abstraction reaction Nb(CH3O)5 + NH2 → Nb(CH3O)4(HCHO) + NH3 in the gas phase / ωB97X-D3(BJ) / Hirshfeld charge on the Nb in the first product: 1.00 e / N-H distance (new bond in the second product): 1.01 Å / N-H Mayer bond order (new bond in the second product): 1.00 / Hirshfeld charge on the N in the second product: -0.33 e